hydroxylated α-Al2O3(0001), with 15.3 bridging OH per nm², C atom (in a molecule with no bond to the surface; bonded to 2 H and 2 C; one of 2 alike) of intact adsorbed 3-hexyne, coverage 0.73 per nm² / r²SCAN+rVV10 / shortest C-H bond distance 1.09 Å / longest C–H bond length 1.10 Å / C-C bond length (min) 1.45 Å / longest C–C bond length 1.53 Å / height z (z = 0 at the top heavy atom of the adsorbate-free surface) 3.0 Å
surface-hydroxylated anatase TiO2(001) (4.7 OH_t/nm²), C atom (in C8H25N4Ti; bonded to 3 H and N; one of 8 alike) of reacted Ti(NMe2)4 (turned into C8H25N4Ti (with H from the slab, on O)), coverage = 0.78/nm2 / r²SCAN+rVV10 (remark: the real surface's full reconstruction is left out; other products may be lower) / shortest C-H bond distance 1.09 Å / longest C–H bond length 1.10 Å / carbon–nitrogen bond length 1.44 Å / height z (z = 0 at the top heavy atom of the adsorbate-free surface) 1.8 Å